{"formula": "amorphous oxide of In and Ga in the atomic ratio 1:5", "case": "13 O atoms (those within 4 Å of the defect) at an O vacancy holding one H (charge -1; as H on metal; the missing O was bonded to 3 Ga; nearest metals Ga at 2.0 Å, Ga at 2.2 Å, Ga at 2.2 Å, Ga at 3.4 Å and In at 3.5 Å)", "xc": "r²SCAN", "remark": "not checked against measurements; a learned potential made the glass; it may ionize in a larger cell; metals trap two of the electrons, and in HSE06 such forms are almost never as stable as charge +1; without the cell's charged background, about 0.2 eV higher per unit of positive charge", "average defect-induced change in the initial-state O 1s binding energy of the same atoms [eV]": -0.08}
{"formula": "amorphous In-Ga-Zn-O (In:Ga:Zn = 1:3:6)", "case": "11 O atoms (those within 4 Å of the defect) at interstitial H (charge -1; as H on metal; nearest metals Zn at 1.6 Å, Zn at 1.8 Å, Ga at 2.5 Å, Zn at 3.1 Å and In at 3.2 Å)", "xc": "r²SCAN", "remark": "not checked against measurements; a learned potential made the glass; usually not the lowest form at this charge; without the cell's charged background, about 0.2 eV higher per unit of positive charge", "average defect-induced change in the initial-state O 1s binding energy of the same atoms [eV]": -0.02}
{"formula": "amorphous oxide of In and Zn in the atomic ratio 2:1", "case": "11 non-hydroxyl O atoms (those within 4 Å of the defect) at interstitial H (charge +1; as a hydroxyl; nearest metals Zn at 2.3 Å, Zn at 2.4 Å, In at 2.7 Å, Zn at 2.9 Å and In at 2.9 Å)", "xc": "r²SCAN", "remark": "not checked against measurements; a learned potential made the glass; without the cell's charged background, about 0.2 eV higher per unit of positive charge", "average defect-induced change in the initial-state O 1s binding energy of the same atoms [eV]": 0.07}
{"formula": "amorphous In-Ga-Zn-O (In:Ga:Zn = 2:1:3)", "case": "13 O atoms (those within 4 Å of the defect) at an O vacancy (charge 0; the missing O was bonded to 1 In and 3 Zn; nearest metals In at 1.4 Å, Zn at 1.9 Å, Zn at 2.0 Å, Zn at 2.2 Å and Zn at 3.2 Å)", "xc": "r²SCAN", "remark": "not checked against measurements; a learned potential made the glass", "average defect-induced change in the initial-state O 1s binding energy of the same atoms [eV]": 0.00}
{"formula": "amorphous In-Ga-Zn-O (In:Ga:Zn = 1:1:2)", "case": "12 O atoms (those within 4 Å of the defect) at an O vacancy holding one H (charge -1; as H on metal; the missing O was bonded to 1 In and 3 Zn; nearest metals Zn at 1.7 Å, In at 1.8 Å, Zn at 2.2 Å, Zn at 2.5 Å and Zn at 3.5 Å)", "xc": "r²SCAN", "remark": "not checked against measurements; a learned potential made the glass; it may ionize in a larger cell; metals trap two of the electrons, and in HSE06 such forms are almost never as stable as charge +1; without the cell's charged background, about 0.2 eV higher per unit of positive charge", "average defect-induced change in the initial-state O 1s binding energy of the same atoms [eV]": 0.01}
{"formula": "amorphous In-Ga-Zn oxide (In:Ga:Zn = 2:1:2)", "case": "11 O atoms (those within 4 Å of the defect) at an O vacancy (charge 0; the missing O was bonded to 2 In and 2 Ga; nearest metals In at 1.9 Å, Ga at 2.1 Å, Ga at 2.2 Å, In at 2.4 Å and Zn at 2.9 Å)", "xc": "r²SCAN", "remark": "not checked against measurements; a learned potential made the glass; it may ionize in a larger cell", "average defect-induced change in the initial-state O 1s binding energy of the same atoms [eV]": 0.16}
{"formula": "amorphous oxide of Ga and Zn in the atomic ratio 1:1", "case": "10 O atoms (those within 4 Å of the defect) at an O vacancy (charge +2; the missing O was bonded to 2 Ga and 1 Zn; nearest metals Ga at 2.7 Å, Ga at 3.2 Å, Ga at 3.3 Å, Zn at 3.4 Å and Ga at 3.5 Å)", "xc": "r²SCAN", "remark": "not checked against measurements; a learned potential made the glass; includes a lasting rearrangement of the glass; without the cell's charged background, about 0.2 eV higher per unit of positive charge", "average defect-induced change in the initial-state O 1s binding energy of the same atoms [eV]": -0.02}
{"formula": "Ga₂O₃ in the amorphous phase", "case": "17 O atoms (those within 4 Å of the defect) at an O vacancy with one H 2.9 Å away (charge -1; as H on metal; the missing O was bonded to 3 Ga; the metals nearest to the vacant site are Ga at 1.3 Å, Ga at 1.6 Å, Ga at 2.6 Å, Ga at 3.5 Å and Ga at 3.5 Å)", "xc": "r²SCAN", "remark": "not checked against measurements; a learned potential made the glass; metals trap two of the electrons; without the cell's charged background, about 0.2 eV higher per unit of positive charge", "average defect-induced change in the initial-state O 1s binding energy of the same atoms [eV]": -0.26}
{"formula": "amorphous In-Ga-Zn-O (In:Ga:Zn = 1:2:1)", "case": "12 non-hydroxyl O atoms (those within 4 Å of the defect) at interstitial H (charge +1; as a hydroxyl; nearest metals Ga at 2.5 Å, Ga at 2.5 Å, Zn at 2.9 Å, In at 3.0 Å and In at 3.9 Å)", "xc": "r²SCAN", "remark": "not checked against measurements; a learned potential made the glass; without the cell's charged background, about 0.2 eV higher per unit of positive charge", "average defect-induced change in the initial-state O 1s binding energy of the same atoms [eV]": 0.15}